Computed values

[HSE06] monoclinic K2CaSnSe4 (space group P2/m, no. 10): mean distance from the Sn site to its 6 nearest neighbours = 2.764 Å
[PBEsol] B4P3As (space group P3m1): mean electron mass = 0.34 m_e
[HISS+SOC] trigonal AgAuNiIn (space group P3m1, no. 156): density of states within about 0.2 eV of the Fermi level = 0.323 states/eV per atom, mean Fermi velocity = 8.042 10⁵ m/s
[PBEsol] triclinic Mg2CoAs2O8 (space group P-1, no. 2): volume = 12.1 Å³/atom
[BEEF-vdW] orthorhombic Ir3Co2 (space group Cmmm, no. 65): net moment = 0.80 μB/atom
[MACE-MPA-0 (machine-learned potential)] cubic CoTiF6 (space group Fm-3m, no. 225), in the unit cell of MnTiF6: longitudinal speed of sound in a polycrystal = 5.538 km/s, transverse speed of sound in a polycrystal = 2.813 km/s, elastic Debye temperature = 369.9 K
[HSE06] monoclinic NaLiCoS2 (space group Cm, no. 8): energy of formation = -1.19 eV/atom
[PBEsol+DMFT] tetragonal FeCo5Ga4 (space group P4/mmm, no. 123), -0.8% (100) biaxial strain: largest lasting moment of a d shell in the paramagnet = 2.509 μB, largest instantaneous moment of a d shell = 2.734 μB
[PBEsol] FeCo2Sn (space group P4/mmm), -0.8% biaxial strain in the (001) plane: density of states within about 0.2 eV of the Fermi level = 0.947 states/eV per atom, mean Fermi velocity = 2.376 10⁵ m/s, spin polarisation near the Fermi level = -58.94 %, largest spin moment on one atom = 2.751 μB, energy relative to the unstrained cell = 0.372 meV/atom, mean in-plane stress, positive in tension = -0.421 GPa
[MACE-MPA-0 (machine-learned potential)] hexagonal Zr5Ge (space group P-62m, no. 189): volume = 21.5 Å³/atom
[SevenNet-0 (machine-learned potential)] tetragonal WPt6Zn (space group P4/mmm, no. 123): energy of formation = -0.34 eV/atom
[HSE06] orthorhombic ordered MnAl0.5Ga0.5Ge (space group Imma, no. 74), nonmagnetic calculation: density of states within about 0.4 eV of the Fermi level = 0.213 states/eV per atom
[r2SCAN] monoclinic HfZrTaTe6 (space group Cm, no. 8): density of states within about 0.2 eV of the Fermi level = 0.426 states/eV per atom
[PET-OMAD-S (machine-learned potential)] monoclinic B8AsP3Sb4 (space group C2, no. 5): volume = 14.6 Å³/atom
[PBEsol+SOC] tetragonal Mn3FeCo4 (space group P4/mmm, no. 123): net moment = 2.10 μB/atom
[MS0] monoclinic BaSeP2O8 (space group C2/m, no. 12): volume = 14.0 Å³/atom